r2SCAN+rVV10, harmonic gives Ge1 Ir1 Se1 (P2_1/c) (element: Ge) a minimum optical phonon frequency at q = 0 (r2SCAN, imaginary given as negative) of 98 cm⁻¹, a largest vibrational wavenumber at the Brillouin-zone centre (r2SCAN, LO shift omitted) of 322 cm⁻¹, a r2SCAN frequency of the softest cell-doubling mode (imaginary shown as negative) of 62 cm⁻¹, a r2SCAN most negative phonon frequency (0 if no imaginary modes) of 0 cm⁻¹, a phonon cutoff frequency from r2SCAN of 322 cm⁻¹ and a ⟨ωph⟩ (r2SCAN) of 189 cm⁻¹.